First-principles data

Ni₃In₂Bi₂ intermetallic in C2/m, (001) facet, 5.1 Å thick layer by DFT-r2SCAN → density of states within about 0.2 eV of the Fermi level 0.523 states/eV per atom